First-principles data

According to DD-PBE0 on HSE06 geometries, substitutional S neighboring a Ni interstitial in Si (charge +1, spin 1/2, about C1 symmetry, nucleus: Si with 4 Si at 2.35 to 2.36 Å, 4.64 Å from the atom with the most spin) (remark: the isotropic part lacks core polarization) has a ²⁹Si a_iso of -29.4 MHz and a ²⁹Si anisotropic hyperfine parameter b (with A∥ = a + 2b) of -2.27 MHz.
According to DFT-HSE06, C-site S neighboring Si-site Ti in 4H-SiC (4H polytype, charge 0, spin 1, on the quasi-cubic site of C and the quasi-cubic site of Si, about C3v symmetry, nucleus: Si with 4 C at 1.83 to 1.94 Å, 2.71 Å from the atom with the most spin, mean of 3 alike) (remark: the isotropic part lacks core polarization) has a ²⁹Si a_iso of -10.9 MHz and a ²⁹Si anisotropic hyperfine parameter b (with A∥ = a + 2b) of -0.45 MHz.